Q: What does PBEsol give for WS2: monolayer WS2 with 3 W removed, structure 605451?
A: The E − E_initial is -1.06 eV.

Q: What does PBEsol give for Si: the Si(001) surface with 2 Br and 2 Si added, structure 56336d?
A: The E − E_initial is -0.31 eV.

Task: estimate the PBEsol result for HfO2: monoclinic HfO2 with 1 Ti added, and 1 Hf and 1 O removed, structure ce7bfa.
Answer: E − E_initial -0.30 eV

Task: estimate the PBEsol result for InP: the InP(110) surface with 2 O, 1 Si and 2 H added, structure 4fdb9b.
Answer: E − E_initial -0.62 eV

Task: estimate the PBEsol result for MoS2: monolayer MoS2 with 1 H added and 3 Mo removed, structure 7d6e51.
Answer: E − E_initial -1.78 eV

Q: What does r²SCAN give for Ge: the Ge(001) surface with 3 O and 2 H added, structure cc2a71?
A: The E − E_initial is -3.24 eV.

Q: What does r²SCAN give for Ru: the Ru(0001) surface with 2 O and 1 H added, structure 2858a2?
A: The E − E_initial is -0.46 eV.

Task: estimate the PBEsol result for SiC: 4H-SiC with 2 Al and 3 C added, and 2 Si removed, in charge state −1, structure 728aae.
Answer: E − E_initial -8.14 eV

Task: estimate the r²SCAN result for TiN: the TiN(001) surface with 1 Cl and 2 H added, and 1 N removed, structure 22668a.
Answer: E − E_initial -3.61 eV

Task: estimate the PBEsol result for GaN: GaN with 1 C, 1 Mg and 1 H added, and 2 Ga removed, in charge state +1, structure aae839.
Answer: E − E_initial -1.63 eV

Task: estimate the PBEsol result for AlN: AlN with 1 C, 2 Sc and 1 H added, and 2 Al and 1 N removed, in charge state +1, structure 1289a7.
Answer: E − E_initial -1.09 eV

Task: estimate the PBEsol result for ZrO2: monoclinic ZrO2 with 1 H added, in charge state +1, structure 49d27b.
Answer: E − E_initial -0.46 eV